Calculated properties

Q: What does ωB97M-V/SMD//B3LYP-D4 with no outer waters give for the solution-phase equilibrium H₂PO₄⁻ + [Cu(H₂O)₆]²⁺ ⇌ [Cu(H₂PO₄)(H₂O)₅]⁺ + H₂O (solvent: water) (ligand, in any protonation state: phosphate) (remark: this method missed its lab check; the method's mean absolute error on like measurements is 8.1 log units)?
A: The base-10 logarithm of the binding constant K at 25 °C is 6.4 and the standard-state reaction Gibbs free energy (25 °C) is -36.8 kJ mol⁻¹.